DFT results

r2SCAN run on MoSiB4 [P6/mmm] finished: electronic density of states near the Fermi level (within about 0.2 eV) = 0.474 states/eV per atom, direction-averaged Drude plasma frequency = 6.594 eV, Drude ħω_p (ab-plane component) = 6.974 eV, Drude plasma frequency for light polarized along c = 5.759 eV, directionally averaged resistivity–mean free path product = 7.039 10⁻¹⁶ Ω m², basal-plane ρλ = 6.420 10⁻¹⁶ Ω m²